Calculated properties

With HSE06, we obtain for HgGaSbS (space group R3m, rhombohedral) (remark: doubtful: the gap is so narrow that the bands may be inverted) a harmonic mean of the directional hole effective masses of 0.093 m_0.
With rSCAN, we obtain for PtIrCu$_{2}$Al$_{6}$ (space group P3m1, trigonal) a density of states within about 0.2 eV of the Fermi energy of 0.198 states/eV per atom.
With HSE06, we obtain for Au$_{5}$Zn$_{4}$Ge (space group P4/mmm, tetragonal) (remark: without LO-TO splitting) a highest phonon wavenumber at q = 0 (without LO–TO splitting) of 158 cm⁻¹.
With PBEsol, we obtain for TlRhS$_{2}$ (space group R3m, rhombohedral) (remark: without LO-TO splitting) a highest phonon wavenumber at q = 0 (without LO–TO splitting) of 309 cm⁻¹.